{"formula": "W₃Se₂Te₄", "sg": "P3m1", "xc": "optB88-vdW", "formation energy from the elements [eV per atom]": -0.16}
{"formula": "SrAl₃Si", "sg": "I4mm", "xc": "PBEsol+D3(BJ)", "formation energy from the elements [eV per atom]": -0.26}
{"formula": "Na₂Li₄PSb", "sg": "Pmm2", "xc": "optPBE-vdW", "formation energy from the elements [eV per atom]": -0.58}
{"formula": "Y₂SiSe", "sg": "P4/mmm", "xc": "RPA@r2SCAN", "formation energy from the elements [eV per atom]": -1.48}
{"formula": "Fr2CuAgTiSe4", "sg": "C222", "xc": "PET-MAD-S 1.6+D3(BJ) (machine-learned potential)", "formation energy from the elements [eV per atom]": -1.08}
{"formula": "GaAlTe₂Se", "sg": "Cmc2₁", "xc": "r2SCAN+D3(BJ)", "formation energy from the elements [eV per atom]": -0.55}
{"formula": "MnNiIrPt", "sg": "Pmmm", "xc": "r2SCAN+rVV10", "formation energy from the elements [eV per atom]": -0.29}
{"formula": "potassium metagallate", "sg": "P6₃/mmc", "xc": "r2SCAN+D3(BJ)-ATM", "formation energy from the elements [eV per atom]": -1.96}
{"formula": "V3Hg", "sg": "Pm-3n", "xc": "DFT-HSE06", "remark": "doubtful", "formation energy from the elements [eV per atom]": 0.14}
{"formula": "Rh5InAl4", "sg": "P4/mmm", "xc": "r2SCAN+SOC", "formation energy from the elements [eV per atom]": -1.03}
{"formula": "Sc₃InBN₅", "sg": "Imm2", "xc": "PET-OMAD-S (machine-learned potential)", "formation energy from the elements [eV per atom]": -0.86}
{"formula": "LiHfRhSn", "sg": "F4̄3m", "xc": "DFT-HSE06", "formation energy from the elements [eV per atom]": -0.90}
{"formula": "K₂CsOBr", "sg": "P4/mmm", "xc": "DFT-r2SCAN", "formation energy from the elements [eV per atom]": -1.51}
{"formula": "Au₂Ag₂SnSb", "sg": "R3m", "xc": "DFT-HSE06", "formation energy from the elements [eV per atom]": 0.01}
{"formula": "Hf3NbCN3", "sg": "Amm2", "xc": "MACE-MPA-0 (machine-learned potential)", "formation energy from the elements [eV per atom]": -1.47}
{"formula": "KLiTe", "sg": "P4/nmm", "xc": "rSCAN", "formation energy from the elements [eV per atom]": -1.24}